First-principles data

Sc2RuPd intermetallic [Fm-3m] was studied in OFR2, where its theoretical band gap equals 0.00 eV. ZrTeSe4 [C2/m] ((100) biaxial strain, ε = -3%) was studied in HSE06+D3, where its theoretical band gap equals 0.86 eV. Within HSE06, Pt7Cu [Fm-3m] (+1% uniaxial strain along [111]) is found to have a theoretical band gap of 0.00 eV. alpha-magnesium sesquicarbide ((001) biaxial strain, ε = -2%) was studied in HSE06, where its theoretical band gap equals 2.69 eV. IrNiSi [P4/nmm] was studied in BLYP, where its theoretical band gap equals 0.00 eV. SnGeSSe [P2/m] was studied in HSE06, where its theoretical band gap equals 0.00 eV. Within vdW-DF-C09, the platinum tantalum selenide PtTaSe4 [C2/m] is found to have a theoretical band gap of 0.00 eV. Ti2SiSbTe2 [P-4m2] (fixed Ti2SiAsTe2 cell) was studied in HSE06+D3(BJ), where its theoretical band gap equals 0.00 eV. Within HSE06, LiLa2AuO2Se2 [P-4m2] is found to have a theoretical band gap of 2.16 eV. Within HSE06, hexagonal SrNiO3 [P63/mmc] (at 3 GPa) is found to have a theoretical band gap of 3.02 eV. Within PBE0+SOC, In3Ga3Se4Te2 [Cm] is found to have a theoretical band gap of 1.71 eV. Within rVV10, C27H20OS2 [P-1] is found to have a theoretical band gap of 1.73 eV. BaCaGeS4 [P21/m] (-2% uniaxial strain along [100]) was studied in HSE06, where its theoretical band gap equals 3.57 eV. Within vdW-DF-C09, the potassium cadmium titanium oxide K2CdTiO4 [I-4] ([001], [110] shear strain component = +1.12%) is found to have a theoretical band gap of 3.00 eV. AgCNTe [Pnnm] was studied in DD-r2SCANH, where its theoretical band gap equals 3.29 eV. Within PBEsol, the cadmium tantalum oxide Cd2Ta3O8 [C2/m] (fixed Mg2Ta3O8 cell) is found to have a theoretical band gap of 0.00 eV.